First-principles data

Task: estimate the mBEEF result for monoclinic Ge7C [Pm].
Answer: DOS near E_F (about ±0.2 eV) 0.073 states/eV per atom

Task: estimate the MACE-MPA-0 (machine-learned potential) result for tetragonal CoIrFe4Ge2 [P-4m2].
Answer: atomic volume 13 Å^3/atom

Task: estimate the MACE-MPA-0 (machine-learned potential) result for cubic PbZn3Te4 [P-43m] (remark: without LO-TO splitting).
Answer: maximum zone-center phonon frequency (no LO-TO splitting) 137 1/cm

Q: What does r2SCAN+rVV10 give for tetragonal CoTaSi [P-42m]?
A: The calculated bandgap is 0.0 eV.